Calculated properties

Task: estimate the r²SCAN+rVV10 result for a single Mn adatom on the Ag(111) surface.
Answer: closest Ag separation at the energetically most favourable adsorption site 2.67 Å, height above the topmost atom of the clean surface at the most stable adsorption site 2.03 Å, Bader charge at the lowest-energy site 0.56 e, absolute value of the Hirshfeld-projected spin moment on the adatom, most stable site 5.03 Bohr magnetons and ΔE(hcp − fcc) 0.005 eV